Calculated properties

Formula & Symmetry & Functional & Result \\
\hline
Bi2STeSe & P2/m & DFT-r2SCAN & average electron effective mass 0.14 mₑ \\
O & C2/m & DFT (LDA) & wavenumber of the lowest-lying optical phonon at the Brillouin zone centre (negative if imaginary) 48.47 1/cm \\